| Compound | Space group | System | Functional | Result |
|---|---|---|---|---|
| cubic TiIr₂ | Fd3̄m, cubic | - | DFT-PBEsol | density of states within about 0.2 eV of the Fermi energy 1.236 states/eV per atom; G_Hill 131.4 GPa; Hill Young's modulus EH 339.7 GPa; E − E(Cmmm) 427.0 meV/atom; Poisson's ratio from the Hill-averaged bulk and shear moduli 0.293; polycrystalline P-wave velocity 5.396 km s⁻¹ |
| orthorhombic NbMoCu₃Al₃ | Pmm2, orthorhombic | - | DFT-r2SCAN | density of states within about 0.2 eV of the Fermi energy 0.528 states/eV per atom |
| orthorhombic ZrMoW | Imma, orthorhombic | - | DFT-r2SCAN | density of states within about 0.2 eV of the Fermi energy 0.460 states/eV per atom |
| tetragonal SmTi₂AlN | P4/mmm, tetragonal | - | DFT-PBEsol | density of states within about 0.2 eV of the Fermi energy 1.863 states/eV per atom; DOS spin polarization near EF 58.84 %; maximum local spin moment 5.268 Bohr magnetons |
| tetragonal SrCaCu₂O₄ | I4/mmm, tetragonal | - | DFT-r2SCAN | density of states within about 0.2 eV of the Fermi energy 0.183 states/eV per atom |
| TaNbVN3 | P3m1 | +1% biaxial strain in the (0001) plane | SCAN | density of states within about 0.2 eV of the Fermi energy 0.099 states/eV per atom |
| orthorhombic Mg₂CdSnSe₄ | Pmm2, orthorhombic | - | DFT-HSE06 | density of states within about 0.2 eV of the Fermi energy 0.049 states/eV per atom |
| orthorhombic Ti₂PdCuGa₄ | Amm2, orthorhombic | on the lattice of Ti2PdAuGa4 | DFT-PBEsol | density of states within about 0.2 eV of the Fermi energy 0.627 states/eV per atom |